DFT (r2SCAN) run on Au3Zr (#59) finished: volume = 18.3 Å³ per atom
HSEsol run on AlCdSbTe (#160) finished: static dielectric constant = 10.8
r2SCAN+rVV10 run on Ca3SnTe4 (#166), (0001)-oriented surface finished: surface energy = 0.42 J/m²
r2SCAN+DMFT at 600 K with a fixed double counting run on Hf2Mn3Ni (R-3m) finished: daylight transmittance of a metal's 10 nm film by DMFT = 17 %, paramagnet's gap in DMFT's optics = 0.0 eV, weight of the conductivity under 0.5 eV by DMFT, as a share of the bands' = 93 %, absorption coefficient at 5000 nm by DMFT = 29.0 per μm, reflectance at 5000 nm by DMFT = 84 %, solar absorptance of a flat surface by DMFT = 35.6 %
r2SCAN+rVV10 run on AgN2P (#122) finished: theoretical band gap = 2.36 eV
Meep, on r2SCAN run on IrMnSi (#62) finished: wire-grid extinction ratio at 365 nm = 33.7 dB, wire-grid transmittance at 365 nm = 64 %
linear response in r2SCAN run on Ga2Ni6Y3 (#229) finished: electron-phonon coupling λ = 0.40
DFT (r2SCAN) run on Co8Mn (#139) finished: largest atomic moment = 3.47 μB, magnetisation = 2.09 T, lead of parallel spins over the best other order = 89 meV per magnetic atom
r2SCAN+U run on Ce5V2O12 (C2/m) finished: net magnetic moment = 0.32 μB per atom
DFT (r2SCAN) run on GeO6SrTe (#149) finished: density = 5.25 g/cm³, energy above competing phases = -62 meV/atom, cohesive energy = 4.74 eV/atom
DFT (r2SCAN) run on AuOSc3 (#74), (101)-oriented surface finished: surface energy = 1.60 J/m²
r2SCAN+rVV10 run on BaCdF4 (#36) finished: formation energy = -3.34 eV per atom
DFT (r2SCAN) run on wurtzite BP finished: net magnetic moment = 0.00 μB per atom
r2SCAN+rVV10 run on LaMgO6SrTa (#7) finished: highest vibration at Γ, without the longitudinal shift = 792 cm⁻¹, strongest Raman line between 700 and 1400 cm⁻¹ = 792 cm⁻¹, scattering efficiency of the strongest Raman line between 700 and 1400 cm⁻¹ = 94.8 10⁻⁹ per cm and steradian, share of the strongest Raman line between 700 and 1400 cm⁻¹ in the spectrum's area = 17 %, scattering efficiency of all the Raman lines between 700 and 1400 cm⁻¹, longitudinal ones aside = 94.9 10⁻⁹ per cm and steradian
G0W0@r2SCAN (with r2SCAN's spin-orbit coupling added) run on Ba2ZnS3 (Pnma) finished: theoretical least direct gap by G0W0 with spin-orbit coupling = 3.60 eV
DFT (r2SCAN) run on Hf2Ru3Y (#164) finished: density = 11.75 g/cm³, energy above competing phases = 33 meV/atom, cohesive energy = 6.62 eV/atom, states at Fermi level = 0.26 per eV per atom